| compound | system | functional | remark | result |
|---|---|---|---|---|
| bilayer of GaSe-type GaInS2 (S-Ga-In-S from the bottom) on HfSe2 in AbC CbbC stacking | anion positions in capital letters, lowest plane first, strained to remove the lattice mismatch | DFT (LDA) | not checked against measurements | energy relative to AbC AccA stacking 69.58 meV per unit cell; interlayer spacing between the facing atomic planes 3.598 Å; electrostatic potential step (vacuum above minus below) -209.8 mV |
| antiparallel bilayer of GaSe-type AlSe on HfSe2 with its upper layer shifted 5/6 of the cell's long diagonal from AbC CbbC stacking | bottom-up site labels, anion sites upper case, layers lattice-matched by strain, AbC AccA located at 1/3 | r2SCAN+rVV10 | not checked against measurements | energy relative to AbC AccA stacking 45.63 meV per unit cell; interlayer spacing between the facing atomic planes 3.597 Å; electrostatic potential step (vacuum above minus below) 88.2 mV |
| bilayer of GaSe-type GaInSe2 (Se-Ga-In-Se from the bottom) on ZrSe2 midway between AbC AccA and AbC BaaB stacking | anion positions in capital letters, lowest plane first, strained to remove the lattice mismatch | HSE06-D3(BJ) on r2SCAN+rVV10 geometries | not checked against measurements; sensitive to the layer spacing, which this method didn't relax | energy relative to AbC AccA stacking 30.72 meV per unit cell |
| a bilayer of GaSe-type GaInS2 (S-Ga-In-S from the bottom) on SnS2 with its upper layer shifted 7/12 of the cell's long diagonal from AbC CbbC stacking | sites lettered from the bottom, anions in capitals, strained to a common lattice, AbC AccA is at 1/3 | r2SCAN+rVV10 | not checked against measurements | energy relative to AbC AccA stacking 11.60 meV per unit cell; interlayer spacing between the facing atomic planes 3.174 Å; electrostatic potential step (vacuum above minus below) -423.4 mV |